Task: estimate the HSE06+BSE result for SrMg2F6 (#162).
Answer: E_b (lowest direct exciton) 1.728 eV, spectral position of the lowest-energy bright exciton 7.690 eV and refractive index at λ = 589 nm from the Bethe–Salpeter equation 1.452

Task: estimate the HSE06+BSE result for CuAlSTe (010) (#9) (4.0 Å thick layer).
Answer: E_b (lowest direct exciton) 1.362 eV and spectral position of the lowest-energy bright exciton 1.921 eV

Q: What does HSE06+BSE give for a two-dimensional structure of cadmium(II) iodide (#164) (2 monolayers)?
A: The E_b (lowest direct exciton) is 0.765 eV and the spectral position of the lowest-energy bright exciton is 3.108 eV.

Q: What does HSE06+BSE give for H4Hg2N2BrCl (#25)?
A: The E_b (lowest direct exciton) is 0.491 eV and the refractive index at λ = 589 nm from the Bethe–Salpeter equation is 2.109.

Task: estimate the G0W0+BSE result for a sheet of TlCuS (P4/nmm) (1 layer).
Answer: E_b (lowest direct exciton) 0.400 eV and spectral position of the lowest-energy bright exciton 1.000 eV

Task: estimate the HSE06+BSE result for the (001) surface of MgSe2 (C2/m) (9.7 Å film).
Answer: E_b (lowest direct exciton) 1.271 eV and spectral position of the lowest-energy bright exciton 1.517 eV

Task: estimate the HSE06+BSE result for brannerite-type zinc metavanadate.
Answer: E_b (lowest direct exciton) 0.544 eV, spectral position of the lowest-energy bright exciton 3.271 eV and refractive index at λ = 589 nm from the Bethe–Salpeter equation 2.526

Q: What does HSE06+BSE give for a sheet of RhGaSe3 (P21/m) (1 layer)?
A: The E_b (lowest direct exciton) is 0.443 eV and the spectral position of the lowest-energy bright exciton is 1.224 eV.

Task: estimate the HSE06+BSE result for LiH3SO (#12).
Answer: E_b (lowest direct exciton) 0.971 eV, spectral position of the lowest-energy bright exciton 4.897 eV and refractive index at λ = 589 nm from the Bethe–Salpeter equation 1.861

Task: estimate the HSE06+BSE result for Cu4ZrS4 (001) (#121) (5.3 Å thick layer).
Answer: E_b (lowest direct exciton) 1.019 eV and spectral position of the lowest-energy bright exciton 2.420 eV

Task: estimate the HSE06+BSE result for the (001) surface of K2HgTe2 (C2/m) (8.4 Å film).
Answer: E_b (lowest direct exciton) 1.486 eV and spectral position of the lowest-energy bright exciton 1.622 eV

Task: estimate the HSE06+BSE result for the (11-20) surface of ZnAlAsS (R3m) (3.9 Å film).
Answer: E_b (lowest direct exciton) 1.244 eV and spectral position of the lowest-energy bright exciton 2.331 eV

Task: estimate the HSE06+BSE result for a sheet of ZrSnSe4 (Imm2) (1 layer).
Answer: E_b (lowest direct exciton) 0.516 eV

Q: What does G0W0+BSE give for lead(IV) sulfide (010) (#58) (10.5 Å thick layer)?
A: The E_b (lowest direct exciton) is 0.405 eV and the spectral position of the lowest-energy bright exciton is 1.269 eV.

Task: estimate the HSE06+BSE result for a two-dimensional structure of SnTeS4 (#10) (number of layers: 1).
Answer: E_b (lowest direct exciton) 0.494 eV and spectral position of the lowest-energy bright exciton 1.323 eV

Task: estimate the HSE06+BSE result for a two-dimensional structure of TaS2H (#160) (number of layers: 1).
Answer: E_b (lowest direct exciton) 0.720 eV and spectral position of the lowest-energy bright exciton 3.083 eV